Calculated properties

* NaPrPb (P63/mmc), (11-20) surface: r2SCAN meta-GGA surface energy 0.73 J/m^2
* La3GeN (Pm-3m, cubic): r²SCAN, for the best-conducting or the mean polarisation (remark: above a zero of ε1 at 1.48 eV that is too damped to count) energy of the lowest-lying plasmon mode for the most conducting or the mean polarization 7.42 eV
* HfOS (P213, cubic): an optimally tuned hybrid (PBE-based) tuned short-range Fock exchange fraction α 28.9 %, spread of the Wannier function used for tuning 2.24 Å²
* Y5Mg4Ru4 (I4/m, tetragonal): r2SCAN meta-GGA magnetization M 0.00 μB per atom